Computed values

Sc₂ReOs₅B₂ (space group P4/mbm) was studied in DFT (r2SCAN), where its formation energy from the elements equals -0.44 eV per atom. Within DFT (r2SCAN), the (122) surface of V3CoNi2Si3 (space group Amm2) is found to have a surface energy σ of 2.48 J m⁻².